Computed values

Na<sub>2</sub>SrSeS (P-3m1), superlattice period 2 + 2 by HSE06 → orientationally averaged effective hole mass (harmonic average) 0.758 m_e